r2SCAN+rVV10 run on MgAl₂Se₄ [R-3m, no. 166] finished: calculated smallest direct gap = 1.70 eV
r2SCAN run on Mn₄Ni₅Sb₄ [P-4m2, no. 115] finished: density = 7.96 g cm⁻³, formation energy with respect to competing phases = 41 meV per atom, cohesive energy per atom = 3.88 eV atom⁻¹, DOS at E_F = 0.41 per eV per atom
r2SCAN run on LiAlSiO₄ [Imma, no. 74], (001) surface plane finished: surface energy σ = 1.43 J m⁻²
GW (G0W0 from r2SCAN) run on SrMgS₂ [R-3m, no. 166] finished: calculated band-gap energy = 4.44 eV
r2SCAN run on Eu₂(CN₂)F₂ [P-3m1, no. 164] finished: calculated smallest direct gap = 0.34 eV
r2SCAN run on Ba₂SrSb₂ [Pnma, no. 62] finished: density = 4.72 g cm⁻³, formation energy with respect to competing phases = 46 meV per atom, cohesive energy per atom = 3.44 eV atom⁻¹
r2SCAN, against HSE06's band edges run on copper(I) iodide [R3m, no. 160], Te atom occupying an I lattice site finished: acceptor CTL w.r.t. VBM = 1.04 eV, deepest defect transition level, from the nearer of the VBM and CBM = 1.04 eV
PBE run on Pt/Ir(111) at 250 °C and 10000 Pa (remark: counted from water less hydrogen) finished: ΔE_O = 1.79 eV
PBEsol run on La₂Ga₃ [Cmcm, no. 63] finished: magnetic moment = 0.00 μ_B/atom
r2SCAN+rVV10 run on PbVO₃Br [Pca2₁, no. 29] finished: E_form = -2.00 eV atom⁻¹
r2SCAN+rVV10 run on Ga₂SnO₄Cl₂ [C2/m, no. 12] finished: E_form = -1.79 eV atom⁻¹
r2SCAN run on PrPd₂Ga [Pnma, no. 62] (remark: 4f moments left out) finished: magnetic moment = 0.00 μ_B/atom
r2SCAN+rVV10 run on ZrRh3B [Pm-3m] finished: magnetic moment = 0.00 μ_B/atom
r2SCAN+U run on PbMnO3 [P4mm] finished: E_form = -1.56 eV atom⁻¹
r2SCAN+rVV10 run on SrAl₂H₂ [P-3m1, no. 164] finished: magnetic moment = 0.00 μ_B/atom
PET-OMat, on slabs that it relaxed and DFT didn't run on SrBi₂O₆ [P-31m, no. 162] finished: average surface energy of the equilibrium crystal shape from slabs relaxed only with a machine-learning potential = 0.67 J m⁻², percentage of total facet area on the dominant form of the equilibrium habit, from slabs relaxed by a machine-learned force field (MLFF) alone = 40 %, equilibrium crystal shape (ECS) flatness with MLFF-only slab relaxation = 1.23, elongation of the equilibrium crystal habit, based on surface slabs optimised with a machine-learned potential alone = 1, Wulff particle sphericity Ψ (slabs relaxed by MLFF only) = 0.97